At the r2SCAN level, YScInN₃ (100) (P4/nmm) (5.0 Å thick) shows a γ_surf of 2.5 J m-2.